Calculated properties

Within r2SCAN+rVV10, a vacuum-separated ZrO2 (111) slab containing 5 cation planes and constructed from the non-centrosymmetric orthorhombic structure (space group Pca2_1) (c-axis polarization, NH-for-O substitution on both sides of the slab (2 per side, cell area 46 Å²)) (remark: not checked against measurements; includes the effect of the field from its faces' net charge) is found to have an excess stress per face perpendicular to the cell's 7.17 Å edge (positive if tensile) of 3.18 N/m and a magnitude of the shear excess stress per face along the cell's 7.17 Å edge of 0.08 N/m.